Computed values

Crystal & Symmetry & System & Functional & Remark & Result \\
\hline
cubic SnTe$_{3}$O$_{8}$ & Ia-3, cubic & tin antisite on the tellurium site (Sn$_{Te}$) & r²SCAN with HSE06 band edges & further charges may be stable & unpaired-spin count for q = 0 0.00; unpaired-spin count for q = -1 1; unpaired-spin count for q = -2 0.00 \\
CdTe & - & substitutional antimony on the tellurium site (Sb$_{Te}$) & r²SCAN+rVV10 with HSE06 band edges & further charges may be stable & unpaired-spin count for q = 0 1; unpaired-spin count for q = -1 0.00 \\
rhombohedral Zr$_{7}$Cu$_{4}$S$_{16}$ & R3m, rhombohedral & substitutional phosphorus on the sulfur site (P$_{S}$), 9b (0.17, 0.83, 0.26) & r²SCAN with HSE06 band edges & - & unpaired-spin count for q = +1 0.00; unpaired-spin count for q = 0 1; unpaired-spin count for q = -1 0.00 \\
orthorhombic CaAlO$_{4}$B & Ccc2, orthorhombic & substitutional cerium on the calcium site (Ce$_{Ca}$) & r²SCAN with HSE06 band edges & further charges may be stable & unpaired-spin count for q = +2 0.00; unpaired-spin count for q = +1 1; unpaired-spin count for q = 0 2 \\
alpha-SrCN$_{2}$ & - & substitutional phosphorus on the nitrogen site (P$_{N}$), Wyckoff site 4c, atomic coordinates 0.42, 0.25, 0.32 & r²SCAN with HSE06 band edges & further charges may be stable & unpaired-spin count for q = +1 1; unpaired-spin count for q = 0 0.00 \\
monoclinic Bi$_{2}$Te$_{4}$O$_{11}$ & P2$_{1}$/c, monoclinic & substitutional carbon on the oxygen site (C$_{O}$), 4e site (0.24, 0.17, 0.39) & r²SCAN with HSE06 band edges & - & unpaired-spin count for q = +4 0.00; unpaired-spin count for q = +3 1; unpaired-spin count for q = +2 0.00; unpaired-spin count for q = 0 0.00; unpaired-spin count for q = -1 1; unpaired-spin count for q = -2 0.00 \\
orthorhombic MoO$_{3}$ & Pna2$_{1}$, orthorhombic & substitutional antimony on the molybdenum site (Sb$_{Mo}$) & r²SCAN with HSE06 band edges & - & unpaired-spin count for q = +3 0.00; unpaired-spin count for q = +2 1; unpaired-spin count for q = +1 0.00; unpaired-spin count for q = -1 0.00 \\
SbO(AsO4) & P212121 & Si on Sb's site & r²SCAN with HSE06 band edges & - & unpaired-spin count for q = +1 0.00; unpaired-spin count for q = 0 1; unpaired-spin count for q = -1 0.00 \\